Computed values

Calculations on Si segregated to the coincidence interface between Mo(001) and TiN(001) (interfacial solute density of one atom per 0.79 nm², 8:9 surface cells in coincidence at 45°, TiN side strained by -0.7% and -0.7%) with r2SCAN (remark: not checked against measurements; an idealized interface, with no sites tried inside the TiN) yield a ΔE_seg for the most stable segregation site, bulk Mo substitutional reference (negative = attractive) of -1.86 eV.
With r2SCAN, we obtain for Ta at the Σ3 (112)[1-10] symmetric tilt grain boundary in bcc Mo (substituting for Mo 1.4 Å from the boundary plane, one solute atom per 0.73 nm²) (remark: this method missed its lab check) a solute binding energy relative to a substitutional site in bulk Mo, negative if bound of 0.16 eV.